A surface W atom (bonded to 10 W, and to O of the adsorbate; 0.2 Å above the adsorbate-free surface's top heavy atom) beside intact adsorbed benzaldehyde on bare W(110) slab (coverage 0.88 per nm²) was studied in PBEsol ΔSCF on r2SCAN+rVV10 geometries (remark: its lab check passed, but had no case like this), where its core-level W 4f7/2 binding energy (from the Fermi level, calibrated to one measured line) equals 31.67 eV and its core-level W 4f7/2 binding-energy shift (relative to the substrate's own line) equals 0.28 eV.